Be-doped BP (F-43m, 6.7×10²⁰ cm⁻³, 1.56% of B sites substituted), periodic array of neutral dopants, at the undoped r2SCAN lattice, no spin-orbit coupling by TASK on r2SCAN geometries (remark: not checked against measurements) → E_VBM − EF of the pure host at equal hole concentration with a homogeneous compensating background charge 0.260 eV
Sn-doped GaSb (F-43m, 5.5×10²⁰ cm⁻³, 3.12% of Sb sites substituted), periodic array of neutral dopants, at the undoped r2SCAN+rVV10 lattice, no spin-orbit coupling by r2SCAN (remark: not checked against measurements) → E_VBM − EF of the pure host at equal hole concentration with a homogeneous compensating background charge 0.253 eV
2H-WS₂ (P63/mmc) substitutionally doped with antimony to 3.7×10²⁰ cm⁻³ (1% of the sulfur sites), bulk layered crystal, periodic array of neutral dopants, at the undoped r2SCAN+rVV10 lattice, no spin-orbit coupling by TASK on r2SCAN+rVV10 geometries (remark: not checked against measurements) → energy difference between the valence band edge and the Fermi level (Ev − EF) 0.258 eV, distance of the Fermi level below the bottom of the conduction band 1.585 eV
Si-doped InSb (F-43m, 2.3×10²⁰ cm⁻³, 1.56% of Sb sites substituted), periodic array of neutral dopants, at the undoped r2SCAN+rVV10 lattice, no spin-orbit coupling by TASK on r2SCAN geometries (remark: not checked against measurements) → E_VBM − EF of the pure host at equal hole concentration with a homogeneous compensating background charge 0.134 eV
ZnTe (F-43m) with P on 1.56% of the Te sites (2.8×10²⁰ cm⁻³), periodic array of neutral dopants, at the undoped r2SCAN+rVV10 lattice, no spin-orbit coupling by LAK on r2SCAN geometries (remark: not checked against measurements) → energy difference between the valence band edge and the Fermi level (Ev − EF) 0.100 eV, distance of the Fermi level below the bottom of the conduction band 2.212 eV
C-doped AlAs (F-43m, 3.4×10²⁰ cm⁻³, 1.56% of As sites substituted), periodic array of neutral dopants, at the undoped r2SCAN lattice, no spin-orbit coupling by TASK on r2SCAN geometries (remark: not checked against measurements) → energy of the VBM above the Fermi level for the undoped host at the same hole concentration, assuming rigid bands 0.091 eV, rigid-band DOS at EF of the host at the same p-type carrier concentration 5.6e+21 per eV per cm³
Si-doped InSb (F-43m, 9.0×10²⁰ cm⁻³, 6.25% of Sb sites substituted), periodic array of neutral dopants, at the undoped r2SCAN+rVV10 lattice, no spin-orbit coupling by LAK on r2SCAN geometries (remark: not checked against measurements) → energy difference between the valence band edge and the Fermi level (Ev − EF) 0.298 eV, distance of the Fermi level below the bottom of the conduction band 0.646 eV
2H-MoSe₂ (P63/mmc) substitutionally doped with antimony to 3.2×10²⁰ cm⁻³ (1% of the selenium sites), bulk layered crystal, periodic array of neutral dopants, at the undoped r2SCAN+rVV10 lattice, no spin-orbit coupling by r2SCAN on r2SCAN+rVV10 geometries (remark: not checked against measurements) → E_VBM − EF of the pure host at equal hole concentration with a homogeneous compensating background charge 0.179 eV
InAlP₂ (P-4m2) at a substitutional Mg doping level of 1.4×10²¹/cm³ (12.5% of In positions), ordered alloy, periodic array of neutral dopants, at the undoped r2SCAN lattice, no spin-orbit coupling by HSE06 on r2SCAN geometries (remark: not checked against measurements) → E_VBM − EF of the pure host at equal hole concentration with a homogeneous compensating background charge 0.317 eV